[r2SCAN+rVV10] hexagonal Ta₃NbCo₁₂ (P6̄m2), neutral Ta vacancy (VTa) (site 1 of 2), 48-site supercell, all Δμ = 0 relative to the elemental phases (remark: doubtful: the cells may be in different spin or electronic states, so their differences needn't come from the stated change): defect formation enthalpy ΔH_f = 2.31 eV